Compound & Symmetry & System & Functional & Remark & Work function [eV] \\
\hline
AgNiPt₂ & R-3m, rhombohedral & (11-20) facet, 6.8 Å thick & HISS & doubtful: the run may have ended in a false, metastable or unconverged electronic or spin state & 4.40 \\
CuPt₂Co₂ & Imm2, orthorhombic & (010) facet, 3.6 Å thick & GGA-PBEsol & - & 4.99 \\
AlAg & Pmmn, orthorhombic & (001) facet, 4.7 Å thick & GGA-PBEsol & doubtful & 4.26 \\
Zn₅Pd & Amm2, orthorhombic & (110) facet, 7.0 Å thick & HSE & - & 4.48 \\